Computed values

DFT-PBEsol gives a neutral Pd-on-Se antisite defect in Pd8Zn2Se (P4/mmm) (44 atoms/cell) a density of states within about 0.4 eV of the Fermi energy of 0.778 states/eV per atom. DFT (LDA) predicts that V3Te (Pm-3n) has a density of states within about 0.4 eV of the Fermi energy of 0.669 states/eV per atom. TM gives Nb2AlC MAX phase (P6_3/mmc) a density of states within about 0.4 eV of the Fermi energy of 0.358 states/eV per atom. DFT-PBEsol predicts that Ga2AlNAs2 (Cm) has a density of states within about 0.4 eV of the Fermi energy of 0.047 states/eV per atom. TASK predicts that Ga substituting for Si (site 2 of 3) in Ru7Ge2Si5 (P4/mmm) (10% Ga) has a density of states within about 0.4 eV of the Fermi energy of 0.144 states/eV per atom. r2SCAN+SOC predicts that S substituting for P in BaPd2PSb (Fmmm) (1 in 6) has a density of states within about 0.4 eV of the Fermi energy of 0.405 states/eV per atom. DFT-PBEsol predicts that Mo incorporated on the Ga sublattice in Cr2GaC MAX phase (1-in-8 replacement) has a density of states within about 0.4 eV of the Fermi energy of 0.879 states/eV per atom, a spin polarization near the Fermi level of 0.52 %, a total magnetic moment per cell of 0.177 μ_B and a maximum local spin moment of 0.465 μ_B. SCAN+rVV10 gives Ti8AgPdZn2 (I4/mmm) a density of states within about 0.4 eV of the Fermi energy of 0.666 states/eV per atom. DFT-PBEsol predicts that a neutral Hf-on-Rh antisite in Hf3Rh2Al3 (P-62m) (24-atom cell) has a density of states within about 0.4 eV of the Fermi energy of 0.574 states/eV per atom. r2SCAN-L gives Pt incorporated on the Co sublattice (site 2 of 2) in FeCo2NiSe6 (R3) (1-in-6 replacement) a density of states within about 0.4 eV of the Fermi energy of 0.639 states/eV per atom. rev-vdW-DF2 gives I incorporated on the S sublattice in NbS (P-3m1) (1-in-18 replacement) a density of states within about 0.4 eV of the Fermi energy of 0.640 states/eV per atom. hybrid DFT (HSE06) gives In incorporated on the Si sublattice in Ca2Pt6Si3 (P31m) (1-in-9 replacement) a density of states within about 0.4 eV of the Fermi energy of 0.296 states/eV per atom.